Simulation summary

With r²SCAN+rVV10, we obtain for Lu-doped wurtzite GaN with Lu on 8.33% of cation sites ((0001) film, +3% biaxial strain, one Ga₄₄Lu₄N₄₈ SQS) an effective coordination number around Ga of 4.0, an average first-shell bond length of Ga of 1.978 Å, an effective coordination number around Lu of 4.0, an average first-shell bond length of Lu of 2.181 Å, an effective coordination number around N of 3.9 and an average first-shell bond length of N of 1.987 Å.
With r²SCAN+rVV10, we obtain for zinc blende GaN with In on 8.33% of the cation sites (stress-free, one quasi-random Ga44In4N48 cell) an effective coordination number around Ga of 4.0, an average first-shell bond length of Ga of 1.949 Å, an effective coordination number around In of 4.0, an average first-shell bond length of In of 2.115 Å, an effective coordination number around N of 3.9 and an average first-shell bond length of N of 1.957 Å.
Calculations on polar orthorhombic (Pca21) ZrO2 with Ga on 6.25% of the cation sites, Sc on 6.25% of the cation sites and compensating vacancies on 3.12% of the O sites (stress-free, one quasi-random Zr28Ga2Sc2O62 cell) with r²SCAN+rVV10 (remark: the polar phase is strongly distorted) yield an effective coordination number around Ga of 4.9, an average first-shell bond length of Ga of 1.957 Å, an effective coordination number around Zr of 6.4, an average first-shell bond length of Zr of 2.133 Å, an effective coordination number around Sc of 5.8 and an average first-shell bond length of Sc of 2.097 Å.
Calculations on ZB GaN containing 12.5% zinc and 12.5% hafnium (cation basis) (zero external stress, random alloy modelled by one Ga₃₆Zn₆Hf₆N₄₈ SQS) with r²SCAN+rVV10 yield an effective coordination number around Ga of 4.0, an average first-shell bond length of Ga of 1.951 Å, an effective coordination number around Hf of 4.0, an average first-shell bond length of Hf of 2.037 Å, an effective coordination number around Zn of 4.0 and an average first-shell bond length of Zn of 2.029 Å.
Calculations on GaN with 4.17% cation-site Y doping in the layered-hexagonal (h-BN-type) phase, layers held planar (zero external stress, random alloy modelled by one Ga₄₆Y₂N₄₈ SQS) with r²SCAN+rVV10 yield an effective coordination number around Ga of 3.5, an average first-shell bond length of Ga of 1.944 Å, an effective coordination number around Y of 4.5, an average first-shell bond length of Y of 2.209 Å, an effective coordination number around N of 3.5 and an average first-shell bond length of N of 1.949 Å.
With r²SCAN+rVV10, we obtain for gallium-doped Hf₀.₅Zr₀.₅O₂ in the polar Pca2_1 phase, Ga on 18.8% of cation sites with compensating V_O on 4.69% of O sites (zero external stress, random alloy modelled by one Hf₁₃Zr₁₃Ga₆O₆₁ SQS) an effective coordination number around Ga of 4.7, an average first-shell bond length of Ga of 1.937 Å, an effective coordination number around Hf of 6.3, an average first-shell bond length of Hf of 2.110 Å, an effective coordination number around Zr of 6.5 and an average first-shell bond length of Zr of 2.136 Å.
With r²SCAN+rVV10, we obtain for ZB GaN containing 25% zinc and 12.5% niobium (cation basis) (zero external stress, random alloy modelled by one Ga₃₀Zn₁₂Nb₆N₄₈ SQS) an effective coordination number around Ga of 3.9, an average first-shell bond length of Ga of 1.944 Å, an effective coordination number around Nb of 3.9, an average first-shell bond length of Nb of 1.946 Å, an effective coordination number around Zn of 3.8 and an average first-shell bond length of Zn of 2.021 Å.
With r²SCAN+rVV10, we obtain for Ga-doped tetragonal (P42/nmc) ZrO₂ with Ga on 6.25% of cation sites and compensating vacancies on 1.56% of O sites (Zr₃₀Ga₂O₆₃ SQS supercell, one configuration, matched to the polar phase's (111) plane at -1% biaxial strain, own lowest-energy orientation) an effective coordination number around Ga of 4.0, an average first-shell bond length of Ga of 1.887 Å, an effective coordination number around Zr of 6.5, an average first-shell bond length of Zr of 2.146 Å, an effective coordination number around O of 3.2 and an average first-shell bond length of O of 2.127 Å.
Calculations on ZB GaN containing 16.7% calcium and 16.7% hafnium (cation basis) (zero external stress, random alloy modelled by one Ga₃₂Ca₈Hf₈N₄₈ SQS) with r²SCAN+rVV10 yield an effective coordination number around Ga of 3.9, an average first-shell bond length of Ga of 1.964 Å, an effective coordination number around Hf of 4.0, an average first-shell bond length of Hf of 2.047 Å, an effective coordination number around Ca of 4.0 and an average first-shell bond length of Ca of 2.281 Å.
Calculations on ZB GaN:Be (Be on 18.8% of cation sites, compensating V_N on 6.25% of N sites) (zero external stress, random alloy modelled by one Ga₃₉Be₉N₄₅ SQS) with r²SCAN+rVV10 yield an effective coordination number around Ga of 3.8, an average first-shell bond length of Ga of 1.930 Å, an effective coordination number around Be of 3.3, an average first-shell bond length of Be of 1.727 Å, an effective coordination number around N of 3.8 and an average first-shell bond length of N of 1.882 Å.
With r²SCAN+rVV10, we obtain for rock salt-type GaN:Ca,Zr (12.5% Ca, 12.5% Zr, relative to all cations) (zero external stress, random alloy modelled by one Ga₃₆Ca₆Zr₆N₄₈ SQS) an effective coordination number around Ga of 4.3, an average first-shell bond length of Ga of 2.027 Å, an effective coordination number around Zr of 5.3, an average first-shell bond length of Zr of 2.186 Å, an effective coordination number around Ca of 5.7 and an average first-shell bond length of Ca of 2.428 Å.
Calculations on P21/c monoclinic Hf₀.₅Zr₀.₅O₂ with cation-site Ga (3.12%) and anion-site F (1.56%) (zero external stress, random alloy modelled by one Zr₁₆Hf₁₅GaO₆₃F SQS) with r²SCAN+rVV10 yield an effective coordination number around Ga of 5.4, an average first-shell bond length of Ga of 1.995 Å, an effective coordination number around Hf of 6.7, an average first-shell bond length of Hf of 2.126 Å, an effective coordination number around Zr of 6.7 and an average first-shell bond length of Zr of 2.138 Å.
With r²SCAN+rVV10, we obtain for wurtzite-type GaN with calcium substituted on 8.33% and zirconium on 8.33% of the cation sites (zero external stress, random alloy modelled by one Ga₄₀Ca₄Zr₄N₄₈ SQS) an effective coordination number around Ga of 3.9, an average first-shell bond length of Ga of 1.954 Å, an effective coordination number around Ca of 4.0, an average first-shell bond length of Ca of 2.266 Å, an effective coordination number around Zr of 4.1 and an average first-shell bond length of Zr of 2.075 Å.
Calculations on scandium-doped zinc blende GaN, 45.8 at.% on the cation sublattice (zero external stress, random alloy modelled by one Ga₂₆Sc₂₂N₄₈ SQS) with r²SCAN+rVV10 yield an effective coordination number around Ga of 4.0, an average first-shell bond length of Ga of 1.969 Å, an effective coordination number around Sc of 4.0, an average first-shell bond length of Sc of 2.080 Å, an effective coordination number around N of 3.9 and an average first-shell bond length of N of 2.012 Å.
With r²SCAN+rVV10, we obtain for zinc blende GaN with Zn on 25% of the cation sites and Zr on 25% of the cation sites (stress-free, one quasi-random Ga24Zn12Zr12N48 cell) an effective coordination number around Ga of 3.9, an average first-shell bond length of Ga of 1.957 Å, an effective coordination number around Zr of 4.0, an average first-shell bond length of Zr of 2.064 Å, an effective coordination number around Zn of 3.9 and an average first-shell bond length of Zn of 2.040 Å.
With r²SCAN+rVV10, we obtain for rock salt-type GaN:Zn,Zr (8.33% Zn, 8.33% Zr, relative to all cations) (zero external stress, random alloy modelled by one Ga₄₀Zn₄Zr₄N₄₈ SQS) an effective coordination number around Ga of 5.9, an average first-shell bond length of Ga of 2.113 Å, an effective coordination number around Zr of 5.9, an average first-shell bond length of Zr of 2.184 Å, an effective coordination number around Zn of 5.8 and an average first-shell bond length of Zn of 2.194 Å.